DFT results

crystal & space group & system & theory & remark & result \\
\hline
O4 Pd1 Sr2 & No. 65 & - & SCAN+rVV10 & doubtful & direction-averaged hole mass m$_h$ (harmonic mean) 1.599 m0 \\
Na2ScInI6 & R3 & - & PBEsol & - & direction-averaged hole mass m$_h$ (harmonic mean) 1.898 m0; G$_{VRH}$ 5.13 GPa; E$_{VRH}$ 13.81 GPa; elastic stiffness c11 20.51 GPa; elastic stiffness c12 11.29 GPa \\
Al5 P3 Se3 & No. 25 & - & SCAN+rVV10 & - & direction-averaged hole mass m$_h$ (harmonic mean) 0.806 m0 \\
Bi1 Na2 Te4 Y1 & No. 10 & - & PBEsol & doubtful & direction-averaged hole mass m$_h$ (harmonic mean) 0.356 m0 \\
As1 Br2 Ca3 F1 & No. 123 & - & r2SCAN & - & direction-averaged hole mass m$_h$ (harmonic mean) 0.389 m0 \\
SrCa2F6 & P-31m & - & PBEsol & doubtful & direction-averaged hole mass m$_h$ (harmonic mean) 3.669 m0 \\
Au1 S2 Sc1 & No. 156 & - & HISS+SOC & doubtful & direction-averaged hole mass m$_h$ (harmonic mean) 0.871 m0 \\
Li3 Lu2 S6 Sc1 & No. 162 & - & r2SCAN & - & direction-averaged hole mass m$_h$ (harmonic mean) 0.512 m0 \\
Cs1 H1 Se1 & No. 107 & - & r2SCAN+rVV10 & doubtful & direction-averaged hole mass m$_h$ (harmonic mean) 1.194 m0 \\
Mg2TeSe & P4/nmm & 2 + 2 superlattice & MS-PBEl & - & direction-averaged hole mass m$_h$ (harmonic mean) 0.531 m0 \\
Br6 Cd1 Rb1 Y1 & No. 149 & - & LDA & - & direction-averaged hole mass m$_h$ (harmonic mean) 2.617 m0 \\
Cd1 Hf1 N2 & No. 122 & - & r2SCAN & doubtful & direction-averaged hole mass m$_h$ (harmonic mean) 1.018 m0 \\